* LiIrSe2 (P-3m1): r²SCAN+D3(BJ)-ATM m_h* (harmonic average over directions) 0.654 mₑ